DFT results

- Pd2SeS3 (Pc), sheet, 1 layer: rVV10 formation enthalpy -0.25 eV atom⁻¹
- SnNi<sub>2</sub>As (Pmmn, orthorhombic): MACE-MPA-0 (machine-learned potential) formation enthalpy -0.31 eV atom⁻¹
- CdPb<sub>2</sub>SeTe<sub>2</sub> (Imm2, orthorhombic): vdW-DF2 (remark: doubtful: it includes the strain energy of another functional's geometry) formation enthalpy -0.37 eV atom⁻¹
- AlRu<sub>2</sub>Sc<sub>3</sub> (P4/mmm, tetragonal): PBEsol formation enthalpy -0.56 eV atom⁻¹
- Ag3AuGeSb3 (P4/mmm): PET-OMat-S (machine-learned potential) formation enthalpy 0.19 eV atom⁻¹
- Cu<sub>2</sub>SbTe<sub>3</sub> (Cc, monoclinic): r2SCAN formation enthalpy -0.04 eV atom⁻¹
- YAl (Pm-3m): r2SCAN formation enthalpy -0.46 eV atom⁻¹
- Sb<sub>4</sub>Se<sub>3</sub> (R-3m, rhombohedral): LDA (remark: doubtful: it includes the strain energy of another functional's geometry) formation enthalpy -0.19 eV atom⁻¹
- NbFr<sub>2</sub>SeBr<sub>5</sub> (I4mm, tetragonal): r2SCAN formation enthalpy -1.59 eV atom⁻¹
- TaSn2 (P6422): r2SCAN formation enthalpy 0.13 eV atom⁻¹
- Pd5Pt3Si (Imm2): PET-MAD-S 1.6 (machine-learned potential) formation enthalpy -0.21 eV atom⁻¹
- Sc<sub>3</sub>Se (Cmcm, orthorhombic): PBEsol formation enthalpy -0.87 eV atom⁻¹
- SiO<sub>2</sub> (C2/m, monoclinic): PBEsol formation enthalpy -2.68 eV atom⁻¹; vs expt.: SiO2 (low quartz (α-quartz), P3121): formation enthalpy = -3.147 eV/atom (298 K)
- KFr<sub>3</sub>Br<sub>3</sub>Cl (Amm2, orthorhombic): PBEsol formation enthalpy -1.83 eV atom⁻¹
- Ga<sub>3</sub>Ag<sub>3</sub>Ca (P2<sub>1</sub>/m, monoclinic): r2SCAN formation enthalpy -0.23 eV atom⁻¹
- NbAgCs<sub>2</sub>S<sub>4</sub> (Fddd, orthorhombic): r²SCAN+D3(BJ)+SOC (remark: doubtful: it includes the strain energy of another functional's geometry) formation enthalpy -1.28 eV atom⁻¹